DFT results

| Compound | Space group | Case | Functional | Remark | Surface energy σ [J m-2] |
|---|---|---|---|---|---|
| (0 1 0)-oriented monoclinic N6RuTi3Zr2 surface | C2/m | 13.8 Å slab | SG4 | doubtful: it includes the strain energy of another functional's geometry | 2.58 |
| (0 0 1)-oriented triclinic Bi2HgSn2 surface | P-1 | 23.0 Å slab | HSE06 hybrid DFT | doubtful: it includes the strain energy of another functional's geometry | 0.41 |
| (1 0 0)-oriented tetragonal Ag2BaInSe4 surface | I-42m | 3.6 Å slab | PET-MAD-S 1.6 (machine-learned potential) | - | 0.37 |
| (1 1 0)-oriented FeSi-type AlPd surface | - | 6.9 Å slab | MEAM (force field) | - | 1.54 |
| MoGeO2 | R-3m | (11-20) surface, 4.2 Å film | DFT (PBEsol) | - | 1.34 |
| InGaTe2 | I4/mcm | (101) surface, 5.2 Å film | DFT (PBEsol) | - | 0.20 |
| (11-20)-oriented rhombohedral MoNTa surface | R3m | 5.9 Å slab | MACE-MPA-0 (machine-learned potential) | - | 2.16 |
| (1 0 0)-oriented tetragonal GaIrZr4 surface | I422 | 16.5 Å slab | PET-OMAD-S (machine-learned potential) | - | 1.89 |